Computed values

[PBEsol] SrPbTi₂O₆ in No. 121 (remark: doubtful: the cell and its end members may not have kept one structure): ΔE_mix vs. I4/mcm SrTiO₃ and I4/mcm PbTiO₃ = -0.730 meV atom⁻¹